La2ScAl in P4mm by r2SCAN => 3p-projected electron count per Al site in the occupied bands 2.2, DOS-weighted average of E − EF over occupied Al 3p states -1.79 eV
NaSmGeO4 in Pnma by r2SCAN => 2p-projected electron count per O site in the occupied bands 5.0, normalized first moment of the occupied O 2p projected density of states about the VBM -1.56 eV